{"compound": "tetragonal BaCu2Sb2", "space_group": "P4/nmm, no. 129", "system": "r2SCAN structure", "method": "DFT-r2SCAN", "ballistic conductance per unit area across the (001) plane [×10¹⁵ S/m²]": 0.171, "ballistic conductance per unit area across the (100) plane [×10¹⁵ S/m²]": 0.477, "ballistic conductance per unit area across the (110) plane [×10¹⁵ S/m²]": 0.413, "ballistic conductance per unit area across the (101) plane [×10¹⁵ S/m²]": 0.447, "ballistic conductance per unit area across the (111) plane [×10¹⁵ S/m²]": 0.402}
{"compound": "isolated Cs⁰–W⁰ atom pair", "system": "lowest electronic state found, relative to the separate atoms", "method": "scalar-relativistic Hartree-Fock", "remark": "not checked against measurements; lacks spin-orbit coupling, which matters here", "V(r = 2 Å) [eV]": 8.541, "V(r = 2.2 Å) [eV]": 4.695, "V(r = 2.4 Å) [eV]": 2.745, "V(r = 2.6 Å) [eV]": 1.659, "V(r = 2.8 Å) [eV]": 0.997}
{"compound": "Cl substituting for Si at the coincidence interface of tetragonal MoSi2(110) with Ti(0001)", "system": "one solute atom per 0.71 nm², matched at 4:9 surface cells, rotated by 0.1°, Ti strained by 2.8% and 2.5%", "method": "DFT-r2SCAN", "remark": "not checked against measurements; an idealized interface, with no sites tried inside the Ti; a lower structure may exist; a lower, rearranged form isn't counted; the conductor would break within itself first", "ΔEFS of a substitutional solute, bulk MoSi2 site to MoSi2 fracture surface (negative if bound) [eV]": -4.98}
{"compound": "gaseous SiF2(NiPr2)", "system": "name: (diisopropylamido)difluorosilicon", "method": "ωB97M-V//ωB97X-D3(BJ)", "remark": "not checked against measurements", "ionization energy without geometry relaxation [eV]": 7.80, "adiabatic ionisation potential (AIP) [eV]": 6.59, "vertical electron affinity [eV]": 0.89, "adiabatic EA [eV]": 1.87, "vertical detachment energy of the anion [eV]": 2.66}